one-shot HSE06 on r2SCAN+rVV10 orbitals and geometries gives a free-standing Hf0.5Zr0.5O2 slab (parent phase: polar orthorhombic Pca21, orientation: (001), cation layers: 6) (polar axis c, Hf and Zr in alternate planes, 1×2 cell, with 2 × (OH⁻ added on the positive face and H⁺ added on the negative face), doped with 2 N for O and 1 O vacancy per 53 Å² cell, dopants in the outermost cation layer at the polarization's positive face) (remark: the same calculation in r2SCAN+rVV10 missed its lab check; includes a lasting rearrangement of the host; includes the doped film's leaving its phase with the dopants in the middle) a seg. energy w.r.t. film centre (negative = favourable) of -0.316 eV per N.
PBEsol on r2SCAN+rVV10 geometries predicts that an unsupported (101) nanosheet comprising 6 cationic layers of t-HfO2 (P42/nmc) (indexed on a 3.6 × 3.6 × 5.2 Å cell, bare, doped with 1 N for O and 1 F for O per 45 Å² cell, dopants in the outermost cation layer) (remark: the same calculation in r2SCAN+rVV10 missed its lab check; the doped film is only metastable; the doped film is only metastable with the dopants in the middle) has a seg. energy w.r.t. film centre (negative = favourable) of -0.953 eV per N.